DFT results

Within MACE-MPA-0 (machine-learned potential), orthorhombic iron cobalt boride FeCoB$_{2}$ (#31) ((010) biaxial strain, ε = -0.75%) is found to have an E$_{strain}$ of 1.299 meV atom⁻¹ and a half-trace of the in-plane stress tensor (compression negative) of -3.634 GPa. tetragonal nickel copper antimonide NiCu$_{8}$Sb$_{3}$ (#119) was studied in PET-MAD-S 1.6 (machine-learned potential), where its V/N equals 14.2 Å3/atom. orthorhombic NbLi$_{3}$S$_{2}$Te$_{2}$ (#35) was studied in PBEsol, where its theoretical density equals 3.486 g/cm^3, its average nearest-neighbor distance equals 2.422 Å, its a-axis lattice constant equals 8.223 Å, its unit-cell parameter b equals 8.502 Å, its lattice parameter c equals 5.901 Å and its mean Li-site bond distance (CN = 2) equals 2.447 Å. Within PBEsol, monoclinic HfO$_{2}$ (#14) is found to have a wavenumber of the lowest-lying optical phonon at the Brillouin zone centre (negative if imaginary) of 118.3 1/cm, a one-third of the trace of the high-frequency dielectric tensor of 4.892 and a n$_{∞}$ (orientational average) of 2.212. Measurements on HfO2 (monoclinic, P21/c) find a refractive index of 1.88 (film, at 630 nm, sputtered 120 min, 410 nm thick, spectrophotometry). Measurements on HfO2 (phase not stated) find an electronic permittivity of 4 (refractive index squared). Within TPSS, orthorhombic Fe$_{2}$CoPt intermetallic (#47) is found to have a near-Fermi-level density of states (DOS, window half-width ≈ 0.2 eV) of 0.993 states/eV per atom, a mean Fermi speed of 3.093 10⁵ m/s, a spin polarization P close to the Fermi level of -62.99 % and a largest atomic spin magnetic moment of 2.694 μ_B. Within LAK, tetragonal niobium arsenide NbAs (#109) is found to have a wavenumber of the lowest-lying optical phonon at the Brillouin zone centre (negative if imaginary) of 145.2 1/cm. face-centered cubic Pd was studied in LDA (VWN), where its near-Fermi-level density of states (DOS, window half-width ≈ 0.2 eV) equals 2.241 states/eV per atom and its mean Fermi speed equals 2.820 10⁵ m/s. monoclinic sodium chromium oxide NaCrO$_{2}$ (#12) was studied in PBEsol, where its d$_{min}$(Na–first shell) equals 2.328 Å and its d$_{max}$ from Na to its first coordination shell equals 2.342 Å.